Computed values

When the (100) surface of BaNiGa3 in I4mm (11.0 Å film) is calculated with DFT-HSE06, the theoretical E_g is 0.00 eV. We ran DFT-PBEsol on CuSrS2 (0 0 1) in Cmcm (film thickness 6.8 Å) and found that its N(E) within ~0.2 eV of E_F is 0.855 states/eV per atom. When a neutral tellurium-site vacancy (V_Te) in AuIr2Te4 in Fd-3m (56-atom simulation cell) is calculated with GAM, the N(E) within ~0.4 eV of E_F is 0.401 states/eV per atom. When MgAs4 in P21/c is calculated with r2SCANh, the theoretical E_g is 0.79 eV.